First-principles data

orthorhombic trinickel boride (space group Pnma, No. 62), interstitial palladium (Pd_{i}); DFT (r2SCAN); change in the cell's net magnetic moment due to a single palladium interstitial 2.11 Bohr magnetons